Simulation summary

crystal & system & functional & remark & result \\
\hline
amorphous InGaZnO4 with 6.9 OH per nm² & bis(ethylcyclopentadienyl)ruthenium adsorbed on a full inhibitor layer of aniline (bound by aniline + OH* → C6H6N* + H2O; 4.3 per nm²), 1.16 nm² cell, gas at 10 Pa & transition-state theory on HSE06-D3(BJ)//r2SCAN+rVV10 & not checked against measurements; one patch of a glass that a learned potential made; the slab has a lower form; with estimated vibrations & log10 of the equilibrium site occupancy (fraction of sites) by the intact molecule at 250 °C, neglecting reactions -7.3 \\
amorphous HfO$_2$ with 6.7 OH per 100 Å² of surface & reaction SiH3(nBu) → SiH2(nBu)* + H* (with one of the surface's OH pulled off it and onto the Si in the product's settled form, so that the unit has no bond to the surface; SiH3(nBu) = butylsilane), simulation cell cross-section 1.19 nm² & HSE06-D3(BJ)//r2SCAN+rVV10 & not checked against measurements; a product has no bond to the surface, and might desorb; one patch of a glass that a learned potential made & energy change from isolated reactants to adsorbed products, surface annealed -0.43 eV \\
bare Ru(0001) surface & reaction Ru(acac)3 → Ru(acac)2* + acac* (Ru(acac)3 = tris(acetylacetonato)ruthenium) at a full inhibitor layer of bis(dimethylamino)dimethylsilane (bound by SiMe2(NMe2)2 → SiC6H17N2* + ½ H2; 1.9 per nm²), less one molecule per cell,, surface cell area 1.57 nm², p = 10 Pa & transition-state theory on r2SCAN+rVV10 & not checked against measurements; from a constrained structure, not a true saddle; the product can fall back, so it assumes a further step that takes 1 s; the top may be a constrained point on the way into the layer; with estimated vibrations & base-10 logarithm of the per-site net rate in s⁻¹ at 150 °C, assuming no competing reactions -4.2; base-10 logarithm of the per-site net rate in s⁻¹ at 250 °C, assuming no competing reactions -4.8; base-10 logarithm of the per-site net rate in s⁻¹ at 350 °C, assuming no competing reactions -6.1 \\
bare W(110) surface & reaction C4H11O3Si* + H2O → Si(nBu)(OH)3 + OH* at a full inhibitor layer of butyltrihydroxysilane (bound by Si(nBu)(OH)3 → SiC4H11O3* + ½ H2; 5.4 per nm²), simulation cell cross-section 1.48 nm² & r2SCAN+rVV10 & this method missed its lab check on layers' densities and losses; other bonds change too & ΔE$_{rxn}$ (separated reactants → separated products) 2.18 eV \\
amorphous SiO2 with 4.1 OH per nm² & reaction O-H* + CoCp(CO)2 → O-Co(CO)2* + CpH (CoCp(CO)2 = dicarbonyl(cyclopentadienyl)cobalt) at a full inhibitor layer of acetic acid (bound by AcOH + OH* → C2H3O2* + H2O; 3.4 per nm²), 1.45 nm² cell & optB88-vdW//r2SCAN+rVV10 & not checked against measurements; from a constrained structure, not a true saddle; one patch of a glass that a learned potential made; the slab has a lower form & E$_{TS}$ − E(separated reactants) 1.90 eV; energy barrier with respect to the adsorbed state 2.72 eV; inhibitor-induced shift in transition-state energy (inhibited minus uninhibited surface, each at its best site) 1.10 eV \\
bare TiN(100) & reaction MoCl5 → MoCl4* + Cl* at a full inhibitor layer of 2,2,6,6-tetramethyl-3,5-heptanedione (enol) (bound by Hthd → C11H19O2* + ½ H2; 1.7 per nm²), less one molecule per cell,, 1.78 nm² cell & r2SCAN+rVV10 & its electronic state is in doubt & length of the reacting Mo–Cl bond in the transition-state structure 3.46 Å; length of the reacting Mo–Ti bond in the transition-state structure 2.79 Å; length of the reacting Cl–Ti bond in the transition-state structure 2.90 Å \\
bare Cu(111) versus 4H-SiC(0001), with one OH on each top Si atom & initial uptake of tetrakis(tert-butoxo)hafnium with no inhibitor, precursor at 10 Pa & transition-state theory on optB88-vdW//r2SCAN+rVV10 (no better than guessing on published processes) & r2SCAN+rVV10 missed its lab check on sticking probabilities; first steps on ideal surfaces, not a film's selectivity; the limits are for a further step that takes 1 s or no time; this approach missed its lab check on selectivity & lower bound of log10 of the Cu(111)-to-hydroxylated-SiC uptake-rate ratio at 250 °C 1.2; lower bound of log10 of the Cu(111)-to-hydroxylated-SiC uptake-rate ratio at 350 °C -0.4; upper limit of lg of the ratio of uptake rates, Cu(111) over hydroxylated SiC, at 250 °C 4.2; upper limit of lg of the ratio of uptake rates, Cu(111) over hydroxylated SiC, at 350 °C 4.0 \\
TiN(100) (bare) versus OH-terminated a-HfO$_2$ at 6.7 per nm² & initial uptake of tetrakis(tert-butoxo)hafnium with no inhibitor, at 10 Pa precursor & transition-state theory on optB88-vdW//r2SCAN+rVV10 (no better than guessing on published processes) & r2SCAN+rVV10 missed its lab check on sticking probabilities; first steps on ideal surfaces, not a film's selectivity; one patch of a glass that a learned potential made; this approach missed its lab check on selectivity; uptake on TiN(100) may be too high & lg of the uptake rate on TiN(100) relative to that on HfO$_2$, at 150 °C 0.0; lg of the uptake rate on TiN(100) relative to that on HfO$_2$, at 250 °C 0.0; lg of the uptake rate on TiN(100) relative to that on HfO$_2$, at 350 °C 0.0 \\
amorphous WO$_3$ with 4.1 OH/nm² (model of the native oxide on W) & reaction MoCl5 → MoCl4* + Cl* at a full inhibitor layer of butylphosphonic acid (bound by BuPO3H2 + OH* → PC4H10O3* + H2O; 1.4 per nm²), simulation cell cross-section 1.46 nm² & rev-vdW-DF2//r2SCAN+rVV10 & not checked against measurements; from a constrained structure, not a true saddle; one patch of a glass that a learned potential made; the top may be a constrained point on the way into the layer & E$_{TS}$ − E(separated reactants) -0.14 eV; inhibitor-induced shift in transition-state energy (inhibited minus uninhibited surface, each at its best site) 0.41 eV \\
amorphous MoO3 with 4.1 OH per nm² (a model of molybdenum's native oxide), carrying the product of O-H* + Ru(dmpd)2 → O-Ru(dmpd)* + Hdmpd & reaction Ru(dmpd)* + H2 → RuH(dmpd)* + H* (with that H on an atom that held the fragment), surface cell area 1.46 nm², p = 10 Pa & transition-state theory on optB88-vdW//r2SCAN+rVV10 & not checked against measurements; from a constrained structure, not a true saddle; its electronic state is in doubt; one patch of a glass that a learned potential made; the precursor's own reaction is doubtful; the product can fall back, so it assumes a further step that takes 1 s; with estimated vibrations & base-10 logarithm of the per-site net rate in s⁻¹ at 150 °C, assuming no competing reactions -9.3; base-10 logarithm of the per-site net rate in s⁻¹ at 250 °C, assuming no competing reactions -9.0; base-10 logarithm of the per-site net rate in s⁻¹ at 350 °C, assuming no competing reactions -9.3; base-10 logarithm of the per-site net rate in s⁻¹ at 450 °C, assuming no competing reactions -9.5 \\
bare NiSi(010), in the setting Pnma, whose b is the shortest axis & reaction MoO2Cl2 → MoO2Cl* + Cl* at a full inhibitor layer of butanethiol (bound by BuSH → C4H9S* + H*; 4.4 per nm²), less one molecule per cell,, 1.13 nm² cell & optB88-vdW//r2SCAN+rVV10 & not checked against measurements; the reference layer relaxed to a lower form; the slab has a lower form & final-state energy with products adsorbed, relative to reactants at infinite separation -2.34 eV \\
amorphous Al$_2$O$_3$ with 7.2 OH per 100 Å² of surface & reaction O-H* + GaCl3 → O-GaCl2* + HCl, surface cell area 1.11 nm², p = 10 Pa & transition-state theory on HSE06-D3(BJ)//r2SCAN+rVV10 & not checked against measurements; one patch of a glass that a learned potential made; other bonds change too; the slab has a lower form & −k$_B$ d ln k$_{des}$/d(1/T) of the gaseous product at 250 °C 0.29 eV; log10 of the desorption rate constant of the gaseous product in s⁻¹ at 250 °C 12.2 \\
bare Cu(111) surface & reaction Hf(MeCp)2Me2 → Hf(MeCp)2Me* + Me* (Hf(MeCp)2Me2 = dimethylbis(methylcyclopentadienyl)hafnium) at a full inhibitor layer of butanethiol (bound by BuSH → C4H9S* + ½ H2; 6.1 per nm²), surface cell area 1.48 nm², p = 10 Pa & transition-state theory on rev-vdW-DF2//r2SCAN+rVV10 & not checked against measurements; a higher saddle may lie on the way; a product has no bond to the surface, and might desorb; a surface atom is drawn up, over an unknown barrier; from a constrained structure, not a true saddle; the top may be a constrained point on the way into the layer; with estimated vibrations & log10 of the back-reaction rate constant in s⁻¹ at 250 °C 1.0 \\
hydroxylated hexagonal La$_2$O$_3$(0001) (10.0 OH/nm²) & reaction [C4H9S]* + HfCl4 → Cl* + [C4H9S]HfCl3 at a full inhibitor layer of butanethiol (bound by BuSH + OH* → C4H9S* + H2O; 5.8 per nm²), surface cell area 1.20 nm², p = 10 Pa & transition-state theory on optB88-vdW//r2SCAN+rVV10 & not checked against measurements; a higher saddle may lie on the way; from a constrained structure, not a true saddle; other bonds change too; the slab has a lower form; the surface has many forms, and lower ones may exist; with estimated vibrations & log k (base 10, k in s⁻¹) for the surface reaction from the adsorbed state at 250 °C -13.1 \\
β-Si3N4(0001) with 6.0 Cl and 6.0 NH per nm² & MoCl5 adsorbed, 1.50 nm² cell & HSE06-D3(BJ)//r2SCAN+rVV10 & not checked against measurements & adsorption energy of the intact molecule, negative when bound -0.52 eV \\
disordered RuO2 layer on Ru(0001), with 3.8 OH per nm² (a model of ruthenium's native oxide) & reaction Ru(tmm)(CO)3 → Ru(tmm)(CO)2* + CO (Ru(tmm)(CO)3 = tricarbonyl(trimethylenemethane)ruthenium) at a full inhibitor layer of 3-hexyne (bound by hexyne → C6H10*; 0.6 per nm²), 1.57 nm² cell, gas at 10 Pa & transition-state theory on optB88-vdW//r2SCAN+rVV10 & not checked against measurements; a spectator ligand has slipped on or left its metal; from a constrained structure, not a true saddle; its electronic state is in doubt; one patch of a glass that a learned potential made; the true top may be higher; with estimated vibrations & base-10 logarithm of the per-site net rate in s⁻¹ at 150 °C, assuming no competing reactions -5.9; base-10 logarithm of the per-site net rate in s⁻¹ at 250 °C, assuming no competing reactions -4.9; base-10 logarithm of the per-site net rate in s⁻¹ at 350 °C, assuming no competing reactions -4.2 \\
2×1 reconstruction of the Si$_{0.5}$Ge$_{0.5}$ (100) surface terminated with one hydrogen per dimerized atom & reaction Si-H* + HfCp(NMe2)3 → Si-Hf(C5H5)(NMe2)2* + HNMe2 (HfCp(NMe2)3 = (cyclopentadienyl)tris(dimethylamido)hafnium), surface cell area 1.22 nm², p = 10 Pa & transition-state theory on optB88-vdW//r2SCAN+rVV10 & r2SCAN+rVV10 missed its lab check on sticking probabilities; one random arrangement of the alloy; with estimated vibrations & log k (base 10, k in s⁻¹) for the surface reaction from the adsorbed state at 250 °C 6.8 \\
bare Ta(110) surface & reaction SiMe3(NMe2) → SiMe3* + NMe2* (SiMe3(NMe2) = (dimethylamino)trimethylsilane), simulation cell cross-section 1.23 nm² & r2SCAN+rVV10 & an unconfirmed saddle & lower bound on the imaginary frequency of the transition state 88 cm⁻¹ \\
bare Pt(111) surface & reaction Ru(EtCp)(dmpd) → Ru(EtCp)* + dmpd* (Ru(EtCp)(dmpd) = (2,4-dimethylpentadienyl)(ethylcyclopentadienyl)ruthenium), simulation cell cross-section 1.07 nm² & RPBE//r2SCAN+rVV10 & r2SCAN+rVV10 missed its lab check on barriers; a higher saddle may lie on the way; crowded by its periodic images; its electronic state is in doubt; the adsorbed molecule has a nearly broken bond; the saddle may be that of another motion & energy barrier with respect to the adsorbed state 0.86 eV \\
bare cubic TaN(100), distorted & reaction hexyne → C6H9* + H* (by C-H scission, with the H going to the surface's N; hexyne = 3-hexyne), surface cell area 1.54 nm², p = 10 Pa & transition-state theory on optB88-vdW//r2SCAN+rVV10 & r2SCAN+rVV10 missed its lab check on sticking probabilities; a structure isn't fully relaxed; its electronic state is in doubt; other bonds change too; the ideal slab's distortion is peculiar to this cell; the product can fall back, so it assumes a further step that takes 1 s; with estimated vibrations & base-10 logarithm of the per-site net rate in s⁻¹ at 150 °C, assuming no competing reactions -4.9; base-10 logarithm of the per-site net rate in s⁻¹ at 250 °C, assuming no competing reactions -2.9; base-10 logarithm of the per-site net rate in s⁻¹ at 350 °C, assuming no competing reactions -2.7; base-10 logarithm of the per-site net rate in s⁻¹ at 450 °C, assuming no competing reactions -2.5 \\
bare Mo(110) & reaction CH3O3S* → CH3O2S* + O* at a full inhibitor layer of methanesulfonic acid (bound by MeSO3H → CH3SO3* + ½ H2; 5.9 per nm²), 1.54 nm² cell & transition-state theory on rev-vdW-DF2//r2SCAN+rVV10 & r2SCAN+rVV10 missed its lab check on layers' densities and losses; with estimated vibrations & Arrhenius activation energy of the forward reaction at 250 °C 1.07 eV; log10 of the forward reaction rate constant in s⁻¹, T = 250 °C 3.2; log10 of forward reaction events per site per second at 250 °C, disregarding the reverse reaction 3.2 \\
Si(110), with one H on each top Si atom & reaction Si-H* + Si3H8 → Si-SiH2(SiH3)* + SiH4, 1.25 nm² cell & HSE06-D3(BJ)//r2SCAN+rVV10 & r2SCAN+rVV10 missed its lab check on barriers & energy barrier with respect to the adsorbed state 2.39 eV; E$_{TS}$ − E(separated reactants) 1.89 eV \\
Mo(110) (bare) versus a-HfO$_2$ with 6.7 F nm⁻² & initial uptake of MoOCl4 with no inhibitor, at 10 Pa precursor & transition-state theory on r2SCAN+rVV10 (no better than guessing on published processes) & this method missed its lab check on sticking probabilities; first steps on ideal surfaces, not a film's selectivity; one patch of a glass that a learned potential made; the limits are for a further step that takes 1 s or no time; the slab has a lower form; this approach missed its lab check on selectivity; uptake on Mo(110) may be too high; uptake on fluorinated HfO2 may be too low & lower bound on log10[r(Mo(110))/r(fluorinated HfO$_2$)] at 400 °C 0.5; lower bound on log10[r(Mo(110))/r(fluorinated HfO$_2$)] at 550 °C 1.1; upper limit of log10 of the precursor uptake rate on Mo(110) divided by that on the fluorinated HfO$_2$ surface at 400 °C 3.0; upper limit of log10 of the precursor uptake rate on Mo(110) divided by that on the fluorinated HfO$_2$ surface at 550 °C 5.4 \\
TiC (100), bare & MoOCl4 adsorbed, simulation cell cross-section 1.21 nm² & transition-state theory on optB88-vdW//r2SCAN+rVV10 & not checked against measurements & Arrhenius activation energy of molecular desorption at 250 °C 3.56 eV; log10 of the first-order rate constant for molecular desorption in s⁻¹ at 150 °C -23.7; log10 of the first-order rate constant for molecular desorption in s⁻¹ at 250 °C -15.5; log10 of the first-order rate constant for molecular desorption in s⁻¹ at 350 °C -10.0; log10 of the first-order rate constant for molecular desorption in s⁻¹ at 450 °C -6.1 \\
bare Co(0001) surface & tris(acetylacetonato)ruthenium adsorbed, simulation cell cross-section 1.47 nm² & transition-state theory on optB88-vdW//r2SCAN+rVV10 & not checked against measurements; crowded by its periodic images; the adsorbed molecule has a nearly broken bond & Arrhenius activation energy of molecular desorption at 250 °C 2.39 eV; log10 of the first-order rate constant for molecular desorption in s⁻¹ at 150 °C -6.6; log10 of the first-order rate constant for molecular desorption in s⁻¹ at 250 °C -1.1; log10 of the first-order rate constant for molecular desorption in s⁻¹ at 350 °C 2.6; log10 of the first-order rate constant for molecular desorption in s⁻¹ at 450 °C 5.2 \\
bare CoSi2(111), ending in a Si-Co-Si trilayer & tricarbonyl(trimethylenemethane)ruthenium adsorbed on a full inhibitor layer of (dimethylamino)trimethylsilane (bound by SiMe3(NMe2) → SiC5H14N* + H*; 2.7 per nm²), less one molecule per cell,, 1.10 nm² cell, gas at 10 Pa & transition-state theory on rev-vdW-DF2//r2SCAN+rVV10 & not checked against measurements; with estimated vibrations & log10 of the equilibrium site occupancy (fraction of sites) by the intact molecule at 250 °C, neglecting reactions -8.2 \\